DFT results

## C15 Os2Pr
DFT-r2SCAN results
density: 15.21 g/cm³
energy above competing phases: 39 meV/atom
states at Fermi level: 1.14 per eV per atom

## Au9Ho5Rh (No. 107)
DFT-r2SCAN results
formation energy: -0.9 eV per atom

## MgPo (No. 194)
r2SCAN+rVV10 results
bulk modulus: 45 GPa

## GeHgRb2Te6Zn2(10-1) (No. 15)
r2SCAN+rVV10 results
remark: perhaps lowered by a distortion
surface energy: 0.3 J/m²